crystal, space group, case, method, remark, result
MoPt5Cu4 intermetallic, "P4/mmm, #123", -1% biaxial strain in the (001) plane, r2SCAN, -, out-of-plane strain normal to (001) 1.478 %
Mn2CuAu3 intermetallic, "Cmmm, #65", +3.6% shear strain between [001] and [100], PBEsol+DMFT, -, largest screened d-shell local moment in the paramagnetic phase 3.781 Bohr magnetons; maximum instantaneous local moment of a d shell 3.875 Bohr magnetons
CI3F, "Pnma, #62", -, r2SCAN+D3(BJ), -, volume per atom 32.0 Å^3/atom
magnesium cadmium zinc sulfide (Mg4CdZnS6), "P2/m, #10", -, optB86b-vdW, -, average electron effective mass 0.31 mₑ
La2CI2, P-3m1, -, r2SCAN+rVV10, doubtful: it includes the strain energy of another functional's geometry, E_form -1.29 eV/atom
Tl5Sn3, P4/mmm, -, LDA, -, E_form 0.01 eV/atom
hafnium tungsten selenide (HfWSe4), "P2/m, #10", -, LAK, -, DOS within ~0.2 eV of E_F 0.507 states/eV per atom
niobium tungsten selenide (NbWSe5), "P21/m, #11", +0.8% biaxial strain in the (100) plane, TM, -, DOS within ~0.4 eV of E_F 0.201 states/eV per atom
yttrium tungsten oxide (Y6WO12), "R-3, #148", +2% uniaxial strain along [0001], HSE06, -, theoretical E_g (direct) 4.742 eV; E(ε) − E(0) 3.340 meV atom⁻¹; stress along the uniaxial loading direction (positive for tension) 4.027 GPa
TiNbAu8 intermetallic, "P4/m, #83", -, PBEsol, -, magnetic moment per atom 0.05 μ_B/atom
Sb4S3, "R-3m, #166", -2% biaxial strain in the (0001) plane, BEEF-vdW, doubtful: it relaxed to a cell whose proportions differ from the given one's by over 8%, E(ε) − E(0) 2.443 meV atom⁻¹; mean biaxial stress (tension positive) -0.816 GPa
Nb2CoAl4 intermetallic, "Cm, #8", spins alternating (001) planes, PBEsol, -, magnetic moment per atom 0.00 μ_B/atom